Calculated properties

Calculations on the band of the Si-H stretch of SiH bonded to three Si (one mode per cell) at the reacting site after the step GeH4(g) → GeH3* + H* (at the two atoms of one dimer (bare Si and bare Si)) on Si(001)-2×1 surface without adsorbates (2.4 nm² cell) with PBEsol (remark: the product may have lower forms) yield a mean bond distance of the stretching bonds of 1.508 Å.
Calculations on the band of the symmetric C-H stretch of CH3 bonded to N (2 modes per cell) at the reacting site after the step N-H* + Hf(NEtMe)4 → N-Hf(NEtMe)3* + HNEtMe on (101) facet of SiO2 (α-cristobalite) terminated by NH2 at an areal density of 4.9 nm⁻² (1.6 nm² cell) with PBEsol (remark: one of several forms of this termination; the product may have lower forms) yield a mean bond distance of the stretching bonds of 1.113 Å.
Calculations on the band of the antisymmetric N-H stretch of weakly hydrogen-bonded NH2 bonded to Si (one mode per cell) at the reacting site before the step N-H* + SiH2I2 → N-SiH2I* + HI on β-Si3N4(0001) with 6.0 NH2 and 6.0 NH per nm² (1.5 nm² cell) with PBEsol yield a mean bond distance of the stretching bonds of 1.023 Å.